First-principles data

cesium hexafluorozirconate (space group No. 225)
functional: r2SCAN
calculated volume deformation potential aV of the bandgap: 0.17 eV
hydrostatic pressure coefficient of Eg: -11.3 meV per GPa
calculated derivative of the smallest direct bandgap with respect to ln V: 0.17 eV